| crystal | space group | theory | net magnetic moment [μB/atom] |
|---|---|---|---|
| KPd2F5 | Imma, orthorhombic | DFT-r2SCAN | 0.00 |
| MnF3 | C2/c, monoclinic | r2SCAN+rVV10 | 1.00 |
| Ni2Ga2S5 | P-3m1, trigonal | r2SCAN+rVV10 | 0.00 |
| YbHfO3 | R3c, rhombohedral | DFT-r2SCAN | 0.00 |